formula; symmetry; system; experiment; functional; result
LaIrGaSn2 (112) surface; P4/nmm, #129; -; -; learned potential, on a structure that it relaxed and DFT didn't; "C adsorption energy from a machine-learned potential (structure relaxed with the same potential) 3.22 eV; adsorption energy E_ads of CH3 (structure optimized and energy computed with a machine-learning interatomic potential) 0.44 eV; adsorption energy difference E_ads(C) − E_ads(CH3) from MLIP relaxations 2.78 eV"
ZnS2; P-42_1m, #113; -; -; DD-RSH-CAM with spin-orbit coupling; computed bandgap difference (lowest direct − fundamental, DD-RSH-CAM) 0.46 eV
CaNiSiH; Pnma; (101) surface, no spin; -; r2SCAN+rVV10; specific surface energy 0.97 J/m^2
Na3Mg2SbO6; C2/m, #12; -; -; r2SCAN; mean atomic volume 11.0 Å^3/atom
InGeAsO6; P312, #149; -; -; r2SCAN+rVV10; "calculated density 6.35 g cm⁻³; energy relative to competing phases -25 meV atom⁻¹; atomization energy per atom 4.74 eV atom⁻¹"
Si: the Si(001) surface with 1 B, 1 Cl and 4 H added, structure 85102e; -; -; -; PBEsol; energy change from the start -3.95 eV
Na3AlBr6; R3, #146; -; -; r2SCAN+rVV10; magnetization M 0.00 Bohr magnetons per atom
Cu2ZrCl6; C2; -; -; r2SCAN; mean atomic volume 24.0 Å^3/atom
Pb (20-1) surface; Fm-3m, #225; -; Pb (Fm-3m): mean surface energy = 0.56 J/m² (generally measured just below the melting point); r2SCAN; specific surface energy 0.31 J/m^2
NaN3; Cmce, #64; -; -; r2SCAN+rVV10; mean atomic volume 14.1 Å^3/atom
MgO2; Pa-3, #205; -; density = 3.3 g/cm³, cohesive energy = 303.6 kcal/mol (single crystal, atomization enthalpy at 298.15 K); r2SCAN; "calculated density 3.31 g cm⁻³; energy relative to competing phases 121 meV atom⁻¹; atomization energy per atom 4.33 eV atom⁻¹"
Hf2Bi (001) surface; C2/m, #12; -; -; r2SCAN+rVV10; WF 3.80 eV